{"formula": "a-InGaZnO4 (cooling rate 3 K/ps)", "case": "O atom (bonded to 2 Ga and 1 Zn at 1.84 to 1.98 Å), non-defective cell, melt-quench realization 3", "xc": "LAK on r2SCAN geometries", "remark": "such values missed their lab check; a learned potential made the glass", "¹⁷O quadrupolar coupling constant C_Q [MHz]": 4.40}
{"formula": "self-trapped holes (a peroxide at charge +2) in amorphous In-Ga-Zn oxide (In:Ga:Zn = 1:1:2)", "case": "on atoms within a few Å of an O site at the top of the valence band, originally bonded to Ga at 1.84 Å, Zn at 1.91 Å, Zn at 1.97 Å", "xc": "HISS", "remark": "a learned potential made the glass; not checked against measurements, and a related check on crystals missed; a single hole may be bound too weakly; one site in one model", "effective two-electron correlation energy (U_eff) [eV]": -1.01}
{"formula": "OH/4H-SiC(0001) (one OH on every first-layer Si)", "case": "reaction O-H* + Ru(tmm)(CO)3 → O-Ru(CO)3(tmm·H)* (Ru(tmm)(CO)3 = tricarbonyl(trimethylenemethane)ruthenium), at a gas pressure of 10 Pa, in a 0.98 nm² simulation cell", "xc": "transition-state theory on r2SCAN+rVV10", "remark": "this method missed its lab check on sticking probabilities; on the hexagonally stacked one of this polytype's two terraces; the product can fall back, so it assumes a further step that takes 1 s; with estimated vibrations", "log10 of the net rate per site in s⁻¹ at 150 °C, ignoring competing reactions": -20.8, "log10 of the net rate per site in s⁻¹ at 250 °C, ignoring competing reactions": -19.3, "log10 of the net rate per site in s⁻¹ at 350 °C, ignoring competing reactions": -18.2, "log10 of the net rate per site in s⁻¹ at 450 °C, ignoring competing reactions": -17.5}
{"formula": "β-Si3N4(0001) with 6.0 NH2 and 6.0 NH per nm²", "case": "band of the scissor of NH2 bonded to Si (6 modes per cell) at the reacting site before the step N-MoF5* + NH3 → N-MoF4(NH2)* + HF (earlier: MoF6 binds at N-H and loses F as HF; one surface proton had also moved), 1.5 nm² cell", "xc": "r2SCAN+rVV10", "remark": "not checked against measurements", "I_IR per cell (E ⊥ surface) [km/mol]": 150}
{"formula": "adlayer of chd on Al-terminated RuAl(100)", "case": "1.61 nm² cell, chd: 1,3-cyclohexadiene", "xc": "rev-vdW-DF2", "remark": "a forced packing, past saturation", "work function Φ at 3.1 nm⁻² [eV]": 4.07, "Δq_Bader per adsorbate (mean, negative for electron gain) at 3.1 nm⁻² [e]": -1.47, "work function Φ at 4.3 nm⁻² [eV]": 4.22, "Δq_Bader per adsorbate (mean, negative for electron gain) at 4.3 nm⁻² [e]": -1.20, "work function Φ at 5.0 nm⁻² [eV]": 4.58, "Δq_Bader per adsorbate (mean, negative for electron gain) at 5.0 nm⁻² [e]": -1.28}
{"formula": "interstitial O2 in amorphous In-Zn-O (In:Zn = 2:1)", "case": "at a site beside a void where it rests at charge 0 as a triplet O2 molecule, with O bonded to Zn at 2.18 Å, In at 2.62 Å, and O bonded to In at 2.59 Å", "xc": "DFT (r2SCAN)", "remark": "a learned potential made the glass; not checked against measurements, and a related check on crystals missed; one site in one model; in a larger cell the conduction band may take its electrons", "trap depth E_c − E_t (0/2-) [eV]": 0.15}
{"formula": "pyridine adsorbed on hydroxylated monoclinic HfO2(001), with 7.6 bridging OH per nm²", "case": "intact molecule, surface coverage 0.95 nm^-2", "xc": "r2SCAN+rVV10", "net charge of the adsorbed species by Bader partitioning [e]": 0.07, "VL shift upon adsorption [eV]": -1.20}
{"formula": "TaN (tantalum mononitride)", "sg": "P-6m2, No. 187", "case": "C at an interstitial site (C_{i}), kick-out configuration with C on the N site, in equilibrium with 1 bar CH4 and 1 bar H2, provided no compound precipitates", "xc": "RPBE on rescaled r2SCAN geometries", "remark": "not checked against measurements", "log10 of the carbon solubility (atoms per host atom) at 100 °C": -81.9, "log10 of the carbon solubility (atoms per host atom) at 400 °C": -42.9, "log10 of the carbon solubility (atoms per host atom) at 800 °C": -24.5}
{"formula": "NH3 on O-precovered Ru(0001) (quarter monolayer, hcp hollows, 2×2 periodicity)", "case": "intact molecule, surface coverage 0.99 nm^-2", "xc": "RPA@PBEsol//r2SCAN+rVV10", "remark": "not checked against measurements", "E_slab+ads − E_slab − E_ads,free [eV]": -1.46}
{"formula": "the aqueous conversion of [Mn(C2H3O2)(H2O)4]⁺ (distorted octahedral, sextet, ligand bound by 2 carboxyl O) to [Mn(C2H3O2)(H2O)3]⁺ (trigonal bipyramidal, sextet, ligand bound by 2 carboxyl O)", "case": "balanced by liquid water; ligand, in any protonation state: acetate", "xc": "r2SCAN-D4/SMD//B3LYP-D4 with no outer waters", "remark": "not checked against measurements", "ΔG⦵ at 25 °C [kJ/mol]": 17.3}
{"formula": "free pair of neutral phosphorus and palladium atoms", "case": "lowest-energy state found, with respect to the isolated atoms", "xc": "scalar-relativistic CCSD(T)", "remark": "not checked against measurements", "E_int at R = 0.25 Å [eV]": 7490.3, "E_int at R = 0.3 Å [eV]": 4955.5, "E_int at R = 0.35 Å [eV]": 3452.4, "E_int at R = 0.4 Å [eV]": 2427.7, "E_int at R = 0.45 Å [eV]": 1734.8, "E_int at R = 0.5 Å [eV]": 1271.8}
{"formula": "zinc blende SiGe", "case": "B at an interstitial site (B_{i}), alloy with ordered site occupancy, spin-only moment 1 μ_B at charge state 0, 0 μ_B at charge state -1, higher-energy metastable configuration at charge state -1", "xc": "DFT (r2SCAN)", "remark": "one charge is never the lowest (negative U); this method missed its lab check", "trap level E_t − E_v (0/-) [eV]": 0.72, "trap depth E_c − E_t (0/-) [eV]": 0.06}
{"formula": "the gas-phase addition RuOF4 + HCl → Ru(OH)ClF4", "xc": "transition-state theory with Eckart tunneling on PBE0-D3(BJ)//ωB97X-D3(BJ)", "remark": "not checked against measurements; spin-contaminated; needs a change of spin, so may be far slower; may be far slower at low pressure", "log10(k_∞/cm³ molecule⁻¹ s⁻¹) at 100 °C on the triplet surface": -26.0, "log10(k_∞/cm³ molecule⁻¹ s⁻¹) at 200 °C on the triplet surface": -23.1, "log10(k_∞/cm³ molecule⁻¹ s⁻¹) at 300 °C on the triplet surface": -21.1, "log10(k_∞/cm³ molecule⁻¹ s⁻¹) at 400 °C on the triplet surface": -19.7}
{"formula": "wurtzite aluminum nitride", "sg": "P63mc, No. 186", "case": "Pt incorporated on the Al sublattice (Pt_{Al}), ground-state configuration in each charge state", "xc": "DFT (r2SCAN)", "remark": "not checked against measurements", "lowest eigenvalue of the elastic dipole tensor in charge state -1, with the Fermi level at the VBM (positive for lattice expansion) [eV]": 5.1, "middle of the three eigenvalues of the elastic dipole P, charge state q = -1, Fermi level pinned at the VBM, P > 0 for expansion [eV]": 12.7, "highest principal component of the elastic dipole tensor, P_max (charge state -1, Fermi level at the valence band maximum, positive for expansion of the host) [eV]": 18.3}
{"formula": "tetragonal ZrO2 in P42/nmc with Ce on 12.5% of cation sites, dopants filling adjacent cation planes in sequence, normal to b of the polar phase", "case": "σ = 0, Zr28Ce4O64 supercell", "xc": "DFT (r2SCAN)", "smallest pseudocubic lattice constant [Å]": 5.139, "intermediate pseudocubic lattice constant [Å]": 5.142, "longest edge of the pseudocubic cell [Å]": 5.260}
{"formula": "Au on Ta's site in amorphous Ta4N5", "case": "mean over sites", "xc": "PBEsol on r2SCAN geometries", "remark": "not checked against measurements; a learned potential made the glass; only 1 site gave a value; sites were chosen for an easy hop of the host's atom", "barrier to jump into a neighbouring Ta vacancy [eV]": 0.91}
{"formula": "unsupported 10-cation-layer slab model of the rutile (P42/mnm) GeO2 (100) surface", "case": "no adsorbates", "xc": "r2SCAN+rVV10", "remark": "not checked against measurements; the k-mesh can miss a band edge", "electron affinity measured from the bulk E_C to the mean of the two surface vacuum levels [eV]": 6.17}
{"formula": "amorphous In-Zn oxide (In:Zn = 1:3)", "case": "In atom (bonded to 5 O; 2.50 Å from the defect) at an O vacancy holding two H (charge +2; as one H on metal and a hydroxyl; the missing O was bonded to 1 In and 3 Zn; nearest metals Zn at 1.9 Å, Zn at 1.9 Å, In at 2.4 Å, Zn at 2.5 Å and Zn at 3.0 Å)", "xc": "DFT (r2SCAN)", "remark": "not checked against measurements; a learned potential made the glass; without the cell's charged background, about 0.2 eV higher per unit of positive charge; with the core hole its sign may differ", "In 1s binding energy shift in the initial-state approximation, relative to the In mean in the pristine film [eV]": 0.18, "initial-state ΔBE(In 1s) vs. the same atom without the defect [eV]": 0.24}
{"formula": "one adsorbed Ag atom on an Ni(111) substrate", "xc": "RPBE", "minimum adatom–Ni distance at the TS of the lowest-barrier hop [Å]": 2.57, "Δz from the clean surface's topmost atom, at the saddle point of the hop with the lowest activation energy [Å]": 2.18, "Bader charge at the transition state of the lowest-barrier hop [e]": 0.06, "abs(m_s) of the adatom from Hirshfeld partitioning, saddle point of the lowest-barrier hop [μ_B]": 0.00}
{"formula": "a-TiO2 slab with 4.1 surface OH per nm²", "case": "reaction O-H* + HfCl4 → O-HfCl3* + HCl at a full inhibitor layer of bis(dimethylamino)dimethylsilane (bound by SiMe2(NMe2)2 + H* → SiC4H12N* + C2H7N; 2.0 per nm²), less one molecule per cell,, 1.46 nm² supercell", "xc": "r2SCAN+rVV10", "remark": "not checked against measurements; from a constrained structure, not a true saddle; one patch of a glass that a learned potential made", "transition-state energy referenced to the reactants at infinite separation [eV]": -1.35, "E_TS − E_IS, with the adsorbed state as initial state (IS) [eV]": 0.36, "shift of the transition-state energy by the inhibitor, inhibited less uninhibited surface, each at its best site [eV]": 0.13}
{"formula": "Si22C22O33H66 model of organosilicate glass (SiCOH) with a methyl-to-silicon ratio of 1", "case": "one Ar atom, static geometry at the minimum-energy site of one simulation cell, centre 2.24 Å from the closest atom of the guest-free glass, closest contact Ar···H = 2.85 Å", "xc": "r2SCAN+rVV10", "remark": "the glass is a bond-switching model", "Ar Bader charge [e]": -0.01, "maximum atomic displacement of the glass [Å]": 1.74, "glass strain energy [eV]": 0.03}
{"formula": "gaseous Mo(CO)5(N2)", "case": "name: pentacarbonyl(dinitrogen)molybdenum", "xc": "ωB97X-D3(BJ)", "largest C–Mo–N bond angle [degrees]": 180}
{"formula": "amorphous SiO2 slab terminated with OH at an areal density of 4.1 nm⁻²", "case": "etch step (*O)3SiF + HCOOH(g) → (*O)2SiF(OCHO) + *OH (HCOOH breaking the Si-O back bond), at the silicon atom that originally has one 1.59 Å Si-F bond and 1.60, 1.61 and 1.63 Å Si-O bonds, losing the 1.63 Å bond, 1.45 nm² per cell", "xc": "r2SCAN+rVV10", "remark": "one patch of a glass that a learned potential made; one site of one small amorphous model; the reference surface relaxed to a lower form; the surface is metastable, as it has a lower form", "Si-O distance at the transition state (a bond that the reaction forms) [Å]": 1.72, "O-H distance at the transition state (a bond that the reaction forms) [Å]": 1.05, "oxygen–hydrogen separation in the transition state for the bond that breaks [Å]": 1.40, "silicon–oxygen separation in the transition state for the bond that breaks [Å]": 2.10}
{"formula": "hydrogen-terminated silicon (100)-(2×1) with singly capped dimer atoms, modified by adding 2.5 × 10¹⁴ cm⁻² of HF", "case": "recoil ejection of SiF3 from the surface, 1.18 nm² cell, 0 K, initial velocity along the outward normal given to the whole SiF3 unit, which is anchored by 1 Si-Si bond and whose Si sits 0.93 Å below the top atom", "xc": "r2SCAN molecular dynamics", "remark": "this method missed its lab check on differences between elements' cohesive energies; the threshold for a recoil of one of its atoms alone could be quite different", "recoil ejection threshold [eV]": 3.98, "ratio of threshold recoil energy to frozen-atom removal energy": 1.39}